DFT results

Calculations on amorphous Al50Si28Y12B10 oxynitride with 50% N with r²SCAN+rVV10 (remark: a learned potential made the glass) yield a density of 3.310 g/cm³, a Young's modulus of 170 GPa, a mean coordination of the cations of 4.33, a mean bond length of 1.877 Å and a formation energy of -2.18 eV/atom.

Calculations on amorphous Fe₈₂B₁₀C₈ with r2SCAN (remark: a learned potential made the glass) yield a density of 7.396 g/cm³, a mean coordination of 12.1, a mean bond length of 2.494 Å and a formation energy of 0.114 eV/atom.

With r2SCAN, we obtain for amorphous Co₅₃Y₂₅Fe₂₂ (remark: a learned potential made the glass) a density of 6.842 g/cm³, a mean coordination of 12.0, a mean bond length of 2.792 Å and a formation energy of 0.0116 eV/atom.

With r²SCAN+rVV10, we obtain for amorphous 87SiO₂·8.5B₂O₃·4.5Y₂O₃ (remark: a learned potential made the glass) a density of 2.435 g/cm³, a Young's modulus of 61.7 GPa, a mean coordination of the cations of 3.98, a mean bond length of 1.670 Å and a formation energy of -2.96 eV/atom.

With a learned potential, we obtain for amorphous 24.1Al₂O₃·42.8SrO·13.8Ta₂O₅·19.3SiO₂ a density of 4.517 g/cm³, a number density of 69.34 atoms/nm³ and a mean coordination of the cations of 5.372.

With a learned potential, we obtain for amorphous Ga₁₀Ge₁₁.₅As₂₄S₅₄.₅ a density of 3.210 g/cm³, a number density of 38.07 atoms/nm³ and a mean coordination of 2.726.

Calculations on amorphous Si75B25 oxynitride with 62% N with r²SCAN+rVV10 (remark: a learned potential made the glass) yield a density of 2.620 g/cm³, a Young's modulus of 156 GPa, a mean coordination of the cations of 3.72, a mean bond length of 1.648 Å and a formation energy of -1.62 eV/atom.

Calculations on glassy La₀.₉Hf₀.₁OxNy (N/(N+O) = 0.08) with r²SCAN+rVV10 (remark: a learned potential made the glass) yield a density of 6.457 g/cm³, a Young's modulus of 79.5 GPa, a mean coordination of the cations of 6.14, a mean bond length of 2.425 Å and a formation energy of -3.47 eV/atom.

Calculations on amorphous 78.6La₂O₃·21.4SiO₂ with r²SCAN+rVV10 (remark: a learned potential made the glass) yield a density of 5.960 g/cm³, a Young's modulus of 76.7 GPa, a mean coordination of the cations of 6.27, a mean bond length of 2.401 Å and a formation energy of -3.62 eV/atom.

Calculations on amorphous Si₀.₄₅Y₀.₃₅B₀.₂O₀.₆₉N₀.₆₉ with r²SCAN+rVV10 (remark: a learned potential made the glass) yield a density of 3.763 g/cm³, a Young's modulus of 127 GPa, a mean coordination of the cations of 4.62, a mean bond length of 1.986 Å and a formation energy of -2.25 eV/atom.

With r²SCAN+rVV10, we obtain for amorphous Ge33As26Te41 (remark: a learned potential made the glass) a density of 5.241 g/cm³, a Young's modulus of 26.8 GPa, a mean coordination of 2.91, a mean bond length of 2.594 Å and a formation energy of 0.0708 eV/atom.

Calculations on amorphous 68ZnO·20WO₃·12GeO₂ with r²SCAN+rVV10 (remark: a learned potential made the glass) yield a density of 5.873 g/cm³, a Young's modulus of 72.5 GPa, a mean coordination of the cations of 4.55, a mean bond length of 1.938 Å and a formation energy of -1.83 eV/atom.

Calculations on amorphous Hf79Al21 oxide with r²SCAN+rVV10 (remark: a learned potential made the glass) yield a density of 8.353 g/cm³, a Young's modulus of 150 GPa, a mean coordination of the cations of 6.02, a mean bond length of 2.061 Å and a formation energy of -3.62 eV/atom.

Calculations on amorphous Fe₇₀Ni₂₀Zr₁₀ with r2SCAN (remark: a learned potential made the glass) yield a density of 7.763 g/cm³, a mean coordination of 12.6, a mean bond length of 2.636 Å and a formation energy of 0.0330 eV/atom.

Calculations on amorphous 75.9SiO₂·14.4CaO·7.2MgO·2.6Al₂O₃ with r²SCAN+rVV10 (remark: a learned potential made the glass) yield a density of 2.504 g/cm³, a Young's modulus of 71.0 GPa, a mean coordination of the cations of 4.29, a mean bond length of 1.808 Å and a formation energy of -3.03 eV/atom.

With r²SCAN+rVV10, we obtain for amorphous Si oxynitride with 68% N (remark: a learned potential made the glass) a density of 2.833 g/cm³, a Young's modulus of 195 GPa, a mean coordination of the cations of 3.99, a mean bond length of 1.714 Å and a formation energy of -1.57 eV/atom.

Calculations on amorphous B₀.₅Si₀.₅O₀.₈₉₃N₀.₅₇₁ with r²SCAN+rVV10 (remark: a learned potential made the glass) yield a density of 2.268 g/cm³, a Young's modulus of 89.5 GPa, a mean coordination of the cations of 3.47, a mean bond length of 1.563 Å and a formation energy of -1.98 eV/atom.

With r²SCAN+rVV10, we obtain for amorphous Zr₀.₃₇La₀.₃₆Hf₀.₂₇O₁.₅₆N₀.₁₇₃ (remark: a learned potential made the glass) a density of 6.729 g/cm³, a Young's modulus of 110 GPa, a mean coordination of the cations of 6.34, a mean bond length of 2.258 Å and a formation energy of -3.50 eV/atom.

With r²SCAN+rVV10, we obtain for amorphous (Ta₂O₅)₀.₇₇(Nb₂O₅)₀.₂₃ (remark: a learned potential made the glass) a density of 6.678 g/cm³, a Young's modulus of 93.7 GPa, a mean coordination of the cations of 5.61, a mean bond length of 1.956 Å and a formation energy of -2.99 eV/atom.

Calculations on amorphous Ge₁₈Te₈₂ with r²SCAN+rVV10 (remark: a learned potential made the glass) yield a density of 5.471 g/cm³, a Young's modulus of 20.3 GPa, a mean coordination of 2.52, a mean bond length of 2.732 Å and a formation energy of 0.0839 eV/atom.

Calculations on amorphous Sb₁₅Se₈₅ with r²SCAN+rVV10 (remark: a learned potential made the glass) yield a density of 4.580 g/cm³, a Young's modulus of 13.5 GPa, a mean bond length of 2.482 Å and a formation energy of 0.00193 eV/atom.

Calculations on amorphous As₆₀Te₄₀ with a learned potential yield a density of 5.211 g/cm³, a number density of 32.69 atoms/nm³ and a mean coordination of 2.695.

Calculations on amorphous Si₃₀Te₅₀Se₂₀ with r²SCAN+rVV10 (remark: a learned potential made the glass) yield a density of 4.238 g/cm³, a Young's modulus of 16.1 GPa, a mean coordination of 2.62, a mean bond length of 2.488 Å and a formation energy of -0.0944 eV/atom.

With r²SCAN+rVV10, we obtain for amorphous Ga50Si30Ge20 oxide (remark: a learned potential made the glass) a density of 3.875 g/cm³, a Young's modulus of 73.2 GPa, a mean coordination of the cations of 4.25, a mean bond length of 1.785 Å and a formation energy of -2.21 eV/atom.